gaseous HN3⁻, doublet, anion of: hydrazoic acid
functional: ωB97X-D3(BJ)
remark: the ion is at best metastable
harmonic wavenumber (mode 1 of 6 in ascending order): 577 cm-1
harmonic wavenumber (mode 2 of 6 in ascending order): 675 cm-1
harmonic wavenumber (mode 3 of 6 in ascending order): 1039 cm-1
harmonic wavenumber (mode 4 of 6 in ascending order): 1398 cm-1
harmonic wavenumber (mode 5 of 6 in ascending order): 1704 cm-1
harmonic wavenumber (mode 6 of 6 in ascending order): 3422 cm-1

α-quartz SiO2 (P3221), interstitial Si, charge +4, C1 symmetry, local vibrational mode: the only one found about its light atoms, mostly of atoms other than the defect's Si, in a phonon gap
functional: HSE06 at r²SCAN's lattice
remark: its lab check passed, but had no case like this; further local modes may be missing
harmonic wavenumber: 945 cm-1

gaseous MnH2, name: manganese dihydride
functional: ωB97X-D3(BJ)
harmonic wavenumber (mode 1 of 4 in ascending order): 320 cm-1
harmonic wavenumber (mode 2 of 4 in ascending order): 320 cm-1
harmonic wavenumber (mode 3 of 4 in ascending order): 1612 cm-1
harmonic wavenumber (mode 4 of 4 in ascending order): 1691 cm-1

otherwise hydrogen-terminated Si(110) surface, band of the antisymmetric C-H stretch of CH3 bonded to Si (2 modes per cell) at the reacting site before the step SiH2CH3* → SiH* + CH4(g) (at two bonded surface atoms (Si-SiH2CH3 and Si-H)), supercell cross-section 1.3 nm²
functional: PBEsol
harmonic wavenumber (intensity-weighted mean): 3045 cm-1

monoclinic HfO₂ (P2₁/c), hydrogen interstitial adjacent to a niobium substitutional on hafnium, charge 0, C1 symmetry, local vibrational mode: the highest of 3, mainly a stretch of Nb-H
functional: r²SCAN
harmonic wavenumber: 1944 cm-1
harmonic wavenumber (D in place of the defect's H): 1385 cm-1

H/Ge(100)-(2×1) at 1 ML coverage (one H on each dimerized Ge), band of the Hf-N stretch of N bonded to two C and Hf (mixed with the rock of CH3 bonded to N; the lower in wavenumber of 2 such; one mode per cell) at the reacting site after the step Ge-H* + Hf(NEtMe)4 → Ge-Hf(NEtMe)3* + HNEtMe, supercell cross-section 1.3 nm²
functional: rev-vdW-DF2
remark: the product may have lower forms
harmonic wavenumber: 498 cm-1

gaseous GaI2, name: gallium diiodide
functional: ωB97X-D3(BJ)
harmonic wavenumber (mode 1 of 3 in ascending order): 60 cm-1
harmonic wavenumber (mode 2 of 3 in ascending order): 213 cm-1
harmonic wavenumber (mode 3 of 3 in ascending order): 283 cm-1

β-Si₃N₄(0001) with 6.0 NH₂/nm² and 6.0 NH/nm², band of the antisymmetric C-H stretch of CH3 bonded to O (5 modes per cell) at the reacting site after the step N-H* + Hf(OMe)4 → N-Hf(OMe)3* + MeOH, supercell cross-section 1.5 nm²
functional: r²SCAN+rVV10
remark: such values missed their lab check in r2SCAN+rVV10; the product may have lower forms
harmonic wavenumber (intensity-weighted mean): 2989 cm-1
anharmonic wavenumber (Morse estimate): 2854 cm-1
harmonic wavenumber with D in place of H: 2215 cm-1

gaseous PtOBr, name: bromooxoplatinum
functional: ωB97X-D3(BJ)
remark: a ground state's spin is unsure
harmonic wavenumber (mode 1 of 3 in ascending order): 98 cm-1
harmonic wavenumber (mode 2 of 3 in ascending order): 286 cm-1
harmonic wavenumber (mode 3 of 3 in ascending order): 891 cm-1

GaInO₄Zn (P2/m), tungsten substitutional on indium adjacent to a nitrogen substitutional on oxygen, Ga and Zn ordered in rows, charge +2, Cs symmetry, local vibrational mode: the only one, mainly a stretch of W-N
functional: RPBE at r²SCAN's lattice
remark: its lab check passed, but had no case like this
harmonic wavenumber: 893 cm-1

hydroxylated α-Al₂O₃(0001) surface with 15.3 bridging OH groups per nm², band of the O-H stretch of hydrogen-bonded OH bonded to two Al (one mode per cell) at the reacting site before the step O-H* + Hf(OMe)4 → O-Hf(OMe)3* + MeOH, supercell cross-section 1.4 nm²
functional: rev-vdW-DF2
remark: such values missed their lab check in r2SCAN+rVV10
harmonic wavenumber: 3428 cm-1

wurtzite OZn, hydrogen interstitial adjacent to a lithium substitutional on zinc, charge 0, C3v symmetry, local vibrational mode: the 3rd highest of 5, shared by the defect's Li and H, 2-fold degenerate
functional: RPBE at r²SCAN's lattice
remark: its lab check passed, but had no case like this; may lie within the host's longitudinal optical band
harmonic wavenumber: 624 cm-1